First-principles data

TaNb3AsBi3 (#25) by r2SCAN → cell volume per atom 21.7 A^3/atom